Calculated properties

When the initial uptake of bis(N,N'-diisopropylacetamidinato)manganese with no inhibitor on bare Cu(111) vs. methylated amorphous SiO2 standing in for SiOCH, σ(Si-CH3) = 2.8 nm⁻², σ(OH) = 1.4 nm⁻² (precursor at 10 Pa) is calculated with transition-state theory on r²SCAN+rVV10 (no better than guessing on published processes) (remark: this method missed its lab check on sticking probabilities; first steps on ideal surfaces, not a film's selectivity; one patch of a glass that a learned potential made; the slab may have a lower form; this approach missed its lab check on selectivity; uptake on Cu(111) may be too high; uptake on SiOCH may be too high), the log10 of the ratio of the uptake rate on Cu(111) to that on SiOCH at 150 °C is 0.0, the log10 of the ratio of the uptake rate on Cu(111) to that on SiOCH at 250 °C is 0.0 and the log10 of the ratio of the uptake rate on Cu(111) to that on SiOCH at 350 °C is 0.0.